| Formula | Symmetry | Functional | Shear modulus [GPa] | Young's modulus of elasticity [GPa] | Lateral contraction ratio ν | ρ [g/cm^3] | Bulk modulus (K) [GPa] | Universal anisotropy index A^U |
|---|---|---|---|---|---|---|---|---|
| Ta3Te4Se2 | C2/m | r2SCAN+rVV10 | 25.5 | 62.4 | 0.22 | 8.81 | 31.5 | 2.6 |
| W2Ir3Zn | P4/mmm | r2SCAN | 162 | 412 | 0.27 | 19.3 | 295 | 0.44 |
| MgSc2HfN4 | P2/m | r2SCAN | 165 | 394 | 0.19 | 6.44 | 212 | 0.09 |
| NaVO(AsO4) | P21/c | r2SCAN+U | 49.8 | 126 | 0.26 | 4.03 | 83.8 | 0.67 |
| Sr3PtZn | P21/m | r2SCAN | 11.1 | 28.7 | 0.30 | 5.08 | 23.2 | 1.8 |
| Ti3N | R-3c | r2SCAN | 87.8 | 224 | 0.28 | 4.75 | 167 | 0.27 |
| LaPt4Al3 | R-3m | r2SCAN | 61.3 | 161 | 0.31 | 11.7 | 139 | 0.08 |
| RbBaUS4 | I4mm | r2SCAN+rVV10 | 19.2 | 50.7 | 0.32 | 4.57 | 46.8 | 2.2 |
| LaAlSi | I-4m2 | r2SCAN | 58.4 | 141 | 0.21 | 4.66 | 80.1 | 0.32 |
| LaCuAu | P-6m2 | r2SCAN | 18.8 | 52.4 | 0.39 | 9.79 | 77.7 | 0.59 |
| Sr3Mo2O7 | Immm | r2SCAN+U | 78.7 | 202 | 0.28 | 5.72 | 154 | 0.47 |
| MgSb2F12 | C2 | r2SCAN+rVV10 | 18.8 | 46.0 | 0.23 | 4.36 | 27.9 | 0.56 |